Calculated properties

1. clean W(110) surface, tetrakis(tert-butoxo)hafnium adsorbed on a full inhibitor layer of 3-hexyne (bound by hexyne → C6H9* + ½ H2; 3.4 per nm²), less one molecule per cell,, 1.48 nm² cell: transition-state theory on optB88-vdW//r2SCAN+rVV10 (remark: not checked against measurements; its electronic state is in doubt; with estimated vibrations) Arrhenius activation energy of molecular desorption (250 °C) 1.26 eV, log10 of the rate constant of molecular desorption in s⁻¹ (150 °C) 5.8, log10 of the rate constant of molecular desorption in s⁻¹ (250 °C) 8.7, log10 of the rate constant of molecular desorption in s⁻¹ (350 °C) 10.7
2. amorphous TiO2 with 4.1 OH/nm², acetic acid adsorbed, 1.46 nm² cell: transition-state theory on r2SCAN+rVV10 (remark: not checked against measurements; one patch of a glass that a learned potential made) Arrhenius activation energy of molecular desorption (250 °C) 1.25 eV, log10 of the prefactor of molecular desorption in s⁻¹ (250 °C) 18.1, log10 of the rate constant of molecular desorption in s⁻¹ (150 °C) 3.1, log10 of the rate constant of molecular desorption in s⁻¹ (250 °C) 6.0, log10 of the rate constant of molecular desorption in s⁻¹ (350 °C) 7.9, log10 of the rate constant of molecular desorption in s⁻¹ (450 °C) 9.3
3. bare TiN(100), trimethylamine adsorbed, 1.16 nm² cell: transition-state theory on optB88-vdW//r2SCAN+rVV10 (remark: not checked against measurements) Arrhenius activation energy of molecular desorption (250 °C) 0.97 eV, log10 of the rate constant of molecular desorption in s⁻¹ (150 °C) 5.3, log10 of the rate constant of molecular desorption in s⁻¹ (250 °C) 7.5, log10 of the rate constant of molecular desorption in s⁻¹ (350 °C) 9.0, log10 of the rate constant of molecular desorption in s⁻¹ (450 °C) 10.1
4. amorphous Si3N4 with 4.3 NH2 and 4.3 NH per nm², tetraisopropoxohafnium adsorbed on a full inhibitor layer of acetylacetone (enol) (bound by Hacac + NH2* → C5H7O2* + NH3; 3.4 per nm²), less one molecule per cell,, 1.16 nm² cell: transition-state theory on HSE06-D3(BJ)//r2SCAN+rVV10 (remark: not checked against measurements; crowded by its periodic images; one patch of a glass that a learned potential made; the slab has a lower form; with estimated vibrations) Arrhenius activation energy of molecular desorption (250 °C) 1.23 eV, log10 of the rate constant of molecular desorption in s⁻¹ (150 °C) 8.5, log10 of the rate constant of molecular desorption in s⁻¹ (250 °C) 11.3
5. Si(100)-(2×1) with two H per dimer, one on each dimer atom, Mo(C6H6)2 adsorbed, 1.18 nm² cell: transition-state theory on rev-vdW-DF2//r2SCAN+rVV10 (remark: not checked against measurements; a structure isn't fully relaxed) Arrhenius activation energy of molecular desorption (250 °C) 0.46 eV, log10 of the rate constant of molecular desorption in s⁻¹ (150 °C) 10.8, log10 of the rate constant of molecular desorption in s⁻¹ (250 °C) 11.9, log10 of the rate constant of molecular desorption in s⁻¹ (350 °C) 12.6, log10 of the rate constant of molecular desorption in s⁻¹ (450 °C) 13.1
6. amorphous SiO2 with 4.1 OH per nm², tetrakis(dimethylamido)titanium adsorbed on a full inhibitor layer of acetic acid (bound by AcOH + OH* → C2H3O2* + H2O; 3.4 per nm²), less one molecule per cell,, 1.45 nm² cell: transition-state theory on optB88-vdW//r2SCAN+rVV10 (remark: not checked against measurements; one patch of a glass that a learned potential made; the slab has a lower form; with estimated vibrations) Arrhenius activation energy of molecular desorption (250 °C) 0.97 eV, log10 of the rate constant of molecular desorption in s⁻¹ (150 °C) 7.2, log10 of the rate constant of molecular desorption in s⁻¹ (250 °C) 9.5, log10 of the rate constant of molecular desorption in s⁻¹ (350 °C) 11.0
7. clean Ru(0001) surface, bis(ethylcyclopentadienyl)ruthenium adsorbed on a full inhibitor layer of hexafluoroacetylacetone (enol) (bound by Hhfac → C5HO2F6* + ½ H2; 2.5 per nm²), less one molecule per cell,, 1.57 nm² cell: transition-state theory on optB88-vdW//r2SCAN+rVV10 (remark: not checked against measurements; with estimated vibrations) Arrhenius activation energy of molecular desorption (250 °C) 1.56 eV, log10 of the rate constant of molecular desorption in s⁻¹ (150 °C) -0.2, log10 of the rate constant of molecular desorption in s⁻¹ (250 °C) 3.4, log10 of the rate constant of molecular desorption in s⁻¹ (350 °C) 5.8
8. bare Co(0001), butanethiol adsorbed, 0.84 nm² cell: transition-state theory on optB88-vdW//r2SCAN+rVV10 (remark: not checked against measurements) Arrhenius activation energy of molecular desorption (250 °C) 1.33 eV, log10 of the rate constant of molecular desorption in s⁻¹ (150 °C) 2.2, log10 of the rate constant of molecular desorption in s⁻¹ (250 °C) 5.2, log10 of the rate constant of molecular desorption in s⁻¹ (350 °C) 7.2, log10 of the rate constant of molecular desorption in s⁻¹ (450 °C) 8.7
9. bare NiSi(010) slab cut from the Pnma cell with b as its shortest edge, MoOCl4 adsorbed, 1.13 nm² cell: transition-state theory on optB88-vdW//r2SCAN+rVV10 (remark: not checked against measurements; the slab has a lower form) Arrhenius activation energy of molecular desorption (250 °C) 3.61 eV, log10 of the rate constant of molecular desorption in s⁻¹ (150 °C) -25.2, log10 of the rate constant of molecular desorption in s⁻¹ (250 °C) -17.0, log10 of the rate constant of molecular desorption in s⁻¹ (350 °C) -11.4, log10 of the rate constant of molecular desorption in s⁻¹ (450 °C) -7.4
10. clean Cu(111) surface, bis(ethylcyclopentadienyl)ruthenium adsorbed on a full inhibitor layer of ethanethiol (bound by EtSH → C2H5S* + ½ H2; 6.1 per nm²), less one molecule per cell,, 1.48 nm² cell: transition-state theory on optB88-vdW//r2SCAN+rVV10 (remark: not checked against measurements; with estimated vibrations) Arrhenius activation energy of molecular desorption (250 °C) 0.89 eV, log10 of the rate constant of molecular desorption in s⁻¹ (150 °C) 7.6, log10 of the rate constant of molecular desorption in s⁻¹ (250 °C) 9.6, log10 of the rate constant of molecular desorption in s⁻¹ (350 °C) 11.0
11. amorphous HfO2 with 6.7 OH/nm², dimethylbis(methylcyclopentadienyl)hafnium adsorbed on a full inhibitor layer of bis(dimethylamino)dimethylsilane (bound by SiMe2(NMe2)2 + H* → SiC4H12N* + C2H7N; 1.7 per nm²), less one molecule per cell,, 1.19 nm² cell: transition-state theory on r2SCAN+rVV10 (remark: not checked against measurements; one patch of a glass that a learned potential made; with estimated vibrations) Arrhenius activation energy of molecular desorption (250 °C) 1.20 eV, log10 of the prefactor of molecular desorption in s⁻¹ (250 °C) 18.4, log10 of the rate constant of molecular desorption in s⁻¹ (150 °C) 4.1, log10 of the rate constant of molecular desorption in s⁻¹ (250 °C) 6.8, log10 of the rate constant of molecular desorption in s⁻¹ (350 °C) 8.7
12. hydroxylated m-ZrO2(-111), bridging OH coverage 4.5 nm⁻², HfCl4 adsorbed on a full inhibitor layer of bis(dimethylamino)dimethylsilane (bound by SiMe2(NMe2)2 + H* → SiC4H12N* + C2H7N; 2.3 per nm²), less one molecule per cell,, 1.33 nm² cell: transition-state theory on r2SCAN+rVV10 (remark: not checked against measurements; with estimated vibrations) Arrhenius activation energy of molecular desorption (250 °C) 3.18 eV, log10 of the prefactor of molecular desorption in s⁻¹ (250 °C) 17.3, log10 of the rate constant of molecular desorption in s⁻¹ (150 °C) -20.6, log10 of the rate constant of molecular desorption in s⁻¹ (250 °C) -13.3, log10 of the rate constant of molecular desorption in s⁻¹ (350 °C) -8.4
13. clean Mo(110) surface, tricarbonyl(cycloheptatriene)molybdenum adsorbed on a full inhibitor layer of acetylacetone (enol) (bound by Hacac → C5H7O2* + ½ H2; 3.3 per nm²), less one molecule per cell,, 1.54 nm² cell: transition-state theory on r2SCAN+rVV10 (remark: not checked against measurements; with estimated vibrations) Arrhenius activation energy of molecular desorption (250 °C) 1.68 eV, log10 of the prefactor of molecular desorption in s⁻¹ (250 °C) 20.7, log10 of the rate constant of molecular desorption in s⁻¹ (150 °C) 0.7, log10 of the rate constant of molecular desorption in s⁻¹ (250 °C) 4.6, log10 of the rate constant of molecular desorption in s⁻¹ (350 °C) 7.1
14. OH-terminated wz-CoO(0001), 5.7 bridge-bonded OH per nm², a model for cobalt's native oxide, (dimethylamino)trimethylsilane adsorbed, 1.40 nm² cell: transition-state theory on rev-vdW-DF2//r2SCAN+rVV10 (remark: not checked against measurements; this method nearly closes the oxide's gap) Arrhenius activation energy of molecular desorption (250 °C) 0.58 eV, log10 of the rate constant of molecular desorption in s⁻¹ (150 °C) 10.7, log10 of the rate constant of molecular desorption in s⁻¹ (250 °C) 12.0, log10 of the rate constant of molecular desorption in s⁻¹ (350 °C) 12.9
15. amorphous Al2O3 with 7.2 OH/nm², MoO2Cl2 adsorbed on a full inhibitor layer of butylphosphonic acid (bound by BuPO3H2 + OH* → PC4H10O3* + H2O; 5.4 per nm²), less one molecule per cell,, 1.11 nm² cell: transition-state theory on HSE06-D3(BJ)//r2SCAN+rVV10 (remark: not checked against measurements; one patch of a glass that a learned potential made; the reference layer relaxed to a lower form; the slab has a lower form; with estimated vibrations) Arrhenius activation energy of molecular desorption (400 °C) 1.13 eV, log10 of the rate constant of molecular desorption in s⁻¹ (250 °C) 7.5, log10 of the rate constant of molecular desorption in s⁻¹ (400 °C) 9.9, log10 of the rate constant of molecular desorption in s⁻¹ (550 °C) 11.5
16. amorphous Ta2O5 with 4.7 OH/nm², tetrakis(dimethylamido)hafnium adsorbed, 1.27 nm² cell: transition-state theory on r2SCAN+rVV10 (remark: not checked against measurements; one patch of a glass that a learned potential made; the slab has a lower form) Arrhenius activation energy of molecular desorption (250 °C) 2.06 eV, log10 of the prefactor of molecular desorption in s⁻¹ (250 °C) 22.9, log10 of the rate constant of molecular desorption in s⁻¹ (150 °C) -1.7, log10 of the rate constant of molecular desorption in s⁻¹ (250 °C) 3.0, log10 of the rate constant of molecular desorption in s⁻¹ (350 °C) 6.2, log10 of the rate constant of molecular desorption in s⁻¹ (450 °C) 8.5